DFT results

Compound & Space group & System & Theory & Computed VBM–CBM gap [eV] \\
\hline
tetragonal AlAsO$_{4}$ & I-4 & on the lattice of AlPO4 & PBE & 4.3 \\